DFT results

HSE06 gives Li2TeF6 (P-31m) (P-31m order with 33% unlike pairs) a theoretical bandgap of 3.39 eV.
Experiment gives SiO2 (phase not stated) a band gap of 9.0 eV (300 K). HSE06 gives fluorite-type silica (Fm-3m) a theoretical bandgap of 3.62 eV.